Calculations on the gas-phase dissociation Al(allyl)Me2 → AlMe2 + allyl with CCSD(T)//ωB97X-D3(BJ) (remark: not checked against measurements) yield a bond dissociation energy at 0 K of 2.96 eV.
Calculations on Y on Mo's site in free-standing monolayer 2H-MoSe2 with HSE06 (remark: such sites, shapes and spins missed their lab check) yield a net spin moment (charge -2) of 1 μB, a distance from the Y atom to its nearest neighbour, Se (charge -2) of 2.70 Å and a Bader charge of the Y atom (charge -2) of 1.72 e.
Calculations on a single Ag atom on freestanding graphene with a double vacancy with rev-vdW-DF2 on r2SCAN+rVV10 geometries (remark: not checked against measurements; a trap on the path costs more to leave; leaving the opening costs more) yield a barrier to pass through the sheet from where it lands of 0.20 eV.
Calculations on O-site Se (Se<sub>O</sub>) in low quartz (SiO<sub>2</sub>) (total magnetic moment 2 μB for q = +2 and 1 μB for q = +1, metastable configuration at q = +2) with r2SCAN yield a mass-weighted displacement ΔQ between the charge states (+2/+1) of 8.48 amu^½ Å and a largest displacement of an atom between the charge states (+2/+1) of 1.13 Å.
Calculations on In-site Pd (Pd<sub>In</sub>) in bixbyite In<sub>2</sub>O<sub>3</sub> (most favourable atomic arrangement for each defect charge) with DD-r2SCAN (remark: not checked against measurements) yield a relaxation volume (charge +1, Fermi level at the valence band top) of -6.4 Å³, a relaxation volume (charge +1, Fermi level at the conduction band bottom) of -0.7 Å³, a slope of the formation energy with tensile biaxial strain in the (001) plane (charge +1, Fermi level at the valence band top) of 74 meV/%, a slope of the formation energy with tensile strain under uniaxial stress along [110] (charge +1, Fermi level at the valence band top, minimum over orientations) of 18 meV/% and a slope of the formation energy with tensile strain under uniaxial stress along [110] (charge +1, Fermi level at the valence band top, maximum over orientations) of 33 meV/%.
Calculations on an O atom (bonded to 1 Ga and 3 Zn; 3.58 Å from the defect) at interstitial H (charge +1; as a hydroxyl; nearest metals Ga at 2.4 Å, Zn at 2.4 Å, Zn at 2.4 Å, Zn at 2.7 Å and Zn at 2.9 Å) in Ga-Zn-O in the amorphous phase (Ga:Zn at. ratio 1:2) with HSE06 on r2SCAN geometries (remark: such values missed their lab check; a learned potential made the glass; includes a lasting rearrangement of the glass) yield a quadrupole coupling C_Q of ¹⁷O of -2.77 MHz.
Calculations on the aqueous cleavage of the Si-C bond of Si(OH)F2-CH3 (a cluster model of a low-k organosilicate) by acid hydrolysis with H3O⁺ (3 further explicit waters, etchant at 1 mol/L, associative path) with ωB97M-V/C-PCM//B3LYP-D4 (remark: this method missed its lab check; the change with temperature is unreliable; probably too high, as the hydronium must stay beside the bond) yield a log10 of the Eyring rate per bond in s⁻¹ (80 °C, 1 mol/L of etchant) of -17.9 and a log10 of the Eyring rate per bond in s⁻¹ (160 °C, 1 mol/L of etchant) of -14.0.
Calculations on an extra Ru atom in amorphous Zn2SiO4 (charge 0, mean over cells' lowest sites) with HSE06 on r2SCAN geometries (remark: not checked against measurements; a learned potential made the glass) yield a solution energy (against a free Ru atom) of -2.50 eV.